Calculated properties

When HfTiSe4 (space group P2/m, #10) (-2% biaxial strain in the (100) plane) is calculated with rVV10, the frequency of the lowest Γ-point optical mode (negative values denote imaginary frequencies) is -79.43 cm-1. We ran PBEsol on Al5N3PAs (space group Imm2, #44) and found that its polycrystalline shear wave velocity is 4.244 km s⁻¹ and its Debye temperature (elastic) is 585.1 K. When TaIr2Cu (space group I4/mmm) is calculated with r²SCAN, the unit-cell parameter a is 4.013 Å, the c lattice constant is 7.176 Å, the mass per unit volume is 18.07 g/cm3 and the mean nearest-neighbour distance is 2.692 Å. We ran LDA on LiGeP (space group P3m1, #156) and found that its reciprocal of the direction-averaged inverse hole effective mass is 0.490 m0, its isotropic shear modulus μ (Hill approximation) is 26.09 GPa, its Hill Young's modulus E_H is 65.02 GPa, its elastic stiffness constant C11 is 123.2 GPa and its elastic stiffness constant C12 is 27.70 GPa. When Bi2O3 (space group Fdd2, #43) is calculated with r²SCAN (remark: doubtful: it relaxed to a cell whose proportions differ from the given one's by over 8%; without LO-TO splitting), the highest Γ-point phonon frequency is 689 cm-1. We ran HSE06+D3 on HgF (space group I4/mmm, #139) (at 8 GPa) (remark: doubtful: two programs disagree under rVV10) and found that its mean nearest-neighbour distance is 2.187 Å, its smallest first-neighbour distance of fluorine is 2.187 Å and its maximum distance from F to its first-shell neighbors is 2.187 Å. We ran r2SCAN+D4 on CsGaH4 (space group F-43m, #216) and found that its formation enthalpy is -0.3 eV atom⁻¹. When LaOBr (space group P4/nmm, #129) is calculated with PBEsol (remark: without LO-TO splitting), the highest Γ-point phonon frequency is 444 cm-1. When WMoS4 (space group P-6m2, #187) (+4.5% biaxial strain in the (0001) plane, other dimensions held) is calculated with r2SCAN+D3(BJ), the mean nearest-neighbour distance is 2.439 Å, the smallest first-neighbour distance of sulfur is 2.438 Å and the maximum distance from S to its first-shell neighbors is 2.441 Å. When Cs4Hg2PAs (space group P-6m2, #187) is calculated with r2SCAN+SOC, the N(E) within ~0.2 eV of E_F is 0.658 states/eV per atom. We ran r²SCAN on Cd5ZnS3Se3 (space group R3) and found that its reciprocal of the direction-averaged inverse hole effective mass is 0.343 m0. We ran HSE03 on VRhGa (space group I4mm, #107) and found that its computed E_gap is 0.0 eV.